{"compound": "clean TiN(100)", "system": "bis(cyclopentadienyl)nickel adsorbed, lateral cell area: 1.16 nm²", "method": "transition-state theory on optB88-vdW//r2SCAN+rVV10", "remark": "not checked against measurements; the adsorbed molecule has a nearly broken bond", "molecular desorption activation energy from the local Arrhenius slope at 250 °C [eV]": 2.08, "log10 k_des (k_des in s⁻¹) for desorption of the intact molecule at 150 °C": -8.0, "log10 k_des (k_des in s⁻¹) for desorption of the intact molecule at 250 °C": -3.2, "log10 k_des (k_des in s⁻¹) for desorption of the intact molecule at 350 °C": 0.0, "log10 k_des (k_des in s⁻¹) for desorption of the intact molecule at 450 °C": 2.3}
{"compound": "a-HfO2 with an OH site density of 6.7 sites/nm²", "system": "butylsilane adsorbed, lateral cell area: 1.19 nm²", "method": "transition-state theory on rev-vdW-DF2//r2SCAN+rVV10", "remark": "not checked against measurements; one patch of a glass that a learned potential made", "molecular desorption activation energy from the local Arrhenius slope at 250 °C [eV]": 0.60, "log10 k_des (k_des in s⁻¹) for desorption of the intact molecule at 150 °C": 10.1, "log10 k_des (k_des in s⁻¹) for desorption of the intact molecule at 250 °C": 11.5, "log10 k_des (k_des in s⁻¹) for desorption of the intact molecule at 350 °C": 12.4, "log10 k_des (k_des in s⁻¹) for desorption of the intact molecule at 450 °C": 13.1}
{"compound": "clean Ru(0001) surface", "system": "TiBr4 adsorbed on a full inhibitor layer of aniline (bound by aniline → C6H6N* + ½ H2; 1.9 per nm²), lateral cell area: 1.57 nm²", "method": "transition-state theory on optB88-vdW//r2SCAN+rVV10", "remark": "not checked against measurements; with estimated vibrations", "molecular desorption activation energy from the local Arrhenius slope at 400 °C [eV]": 1.34, "log10 k_des (k_des in s⁻¹) for desorption of the intact molecule at 250 °C": 4.5, "log10 k_des (k_des in s⁻¹) for desorption of the intact molecule at 400 °C": 7.4, "log10 k_des (k_des in s⁻¹) for desorption of the intact molecule at 550 °C": 9.3}
{"compound": "amorphous SiO2 with 4.1 OH per nm²", "system": "RuO4 adsorbed on a full inhibitor layer of (dimethylamino)dimethyl(octyl)silane (bound by SiMe2(nOct)(NMe2) + H* → SiC10H23* + C2H7N; 2.8 per nm²), 1.45 nm² cell", "method": "transition-state theory on HSE06-D3(BJ)//r2SCAN+rVV10", "remark": "not checked against measurements; one patch of a glass that a learned potential made; the slab has a lower form; with estimated vibrations", "molecular desorption activation energy from the local Arrhenius slope at 250 °C [eV]": 0.51, "log10 k_des (k_des in s⁻¹) for desorption of the intact molecule at 150 °C": 9.3, "log10 k_des (k_des in s⁻¹) for desorption of the intact molecule at 250 °C": 10.5, "log10 k_des (k_des in s⁻¹) for desorption of the intact molecule at 350 °C": 11.2}